Simulation summary

compound & case & theory & remark & change in the ferromagnetic slab's spin moment on coating [μB per molecule] \\
\hline
bare Ni(111) & ordered monolayer of the phosphonic acid C11H25O4P (R-PO(OH)2 → RPO3H* + ½ H2, R = 11-hydroxyundecyl), 3.85 molecules per nm², 1 per cell & r2SCAN+rVV10 on rev-vdW-DF2 geometries & not checked against measurements; uncertain by about 0.2 μB & 0.2 \\